Calculated properties

## Pb6Se5 in C2/m, (131) surface
r2SCAN+rVV10 results
surface energy γ: 0.3 J/m2

## Sr2IrO4(211) slab in I4/mmm
DFT (r2SCAN) results
surface energy γ: 1.0 J/m2

## Al11O15N in P1, (110) surface
DFT (r2SCAN) results
remark: may be polar
surface energy γ: 1.9 J/m2

## Nb8Fe(11-20) slab in R-3
r2SCAN+rVV10 results
surface energy γ: 2.7 J/m2

## La4Cu3Sb8(112) slab in I-42m
DFT (r2SCAN) results
surface energy γ: 0.8 J/m2

## Pd13Te2(131) slab in C2/m
DFT (r2SCAN) results
surface energy γ: 1.2 J/m2

## HoTiFe8Co3(130) slab in Imm2
DFT (r2SCAN) results
surface energy γ: 2.2 J/m2

## KPd2Pb(001) slab in Pmmn
DFT (r2SCAN) results
surface energy γ: 0.2 J/m2